Q: What does PBE+D3(BJ) give for orthorhombic Bi<sub>2</sub>Se<sub>3</sub> (Pnma)?
A: The longest distance from Bi to its first shell of neighbours is 3.386 Å.

Q: What does DFT-PBEsol give for monoclinic Bi<sub>2</sub>AuCuS<sub>4</sub> (Pm) (-1.5% biaxial strain parallel to (001))?
A: The longest distance from Bi to its first shell of neighbours is 3.425 Å and the strain normal to the (001) plane is 1.758 %.

Task: estimate the PBE+D3(BJ) result for BiInTa2Se8 (P2) (at 1 GPa).
Answer: longest distance from Bi to its first shell of neighbours 2.914 Å and change in volume -2.656 %

Q: What does DFT-PBEsol give for monoclinic LiBiV<sub>2</sub>O<sub>7</sub> (C2) (uniaxial strain ∥ [001]: +0.8%)?
A: The longest distance from Bi to its first shell of neighbours is 2.463 Å and the mean transverse strain is -0.287 %.

Task: estimate the DFT-PBE result for monoclinic In<sub>2</sub>PtBi<sub>2</sub> (C2/c) (+1.2% biaxial strain parallel to (001)).
Answer: longest distance from Bi to its first shell of neighbours 2.953 Å and strain normal to the (001) plane -1.118 %

Q: What does DFT-PBE give for orthorhombic Bi<sub>2</sub>Al<sub>4</sub>O<sub>9</sub> (Pbam)?
A: The longest distance from Bi to its first shell of neighbours is 2.415 Å.

Q: What does DFT-PBEsol give for monoclinic Pd<sub>3</sub>Bi<sub>2</sub>Se<sub>2</sub> (C2/m) (+2% biaxial strain parallel to (010))?
A: The longest distance from Bi to its first shell of neighbours is 3.082 Å and the strain normal to the (010) plane is -1.883 %.

Q: What does DFT-PBEsol give for In3GaSbBi3 (Pmm2) (-1% uniaxial strain along [100])?
A: The longest distance from Bi to its first shell of neighbours is 3.132 Å and the mean transverse strain is 0.447 %.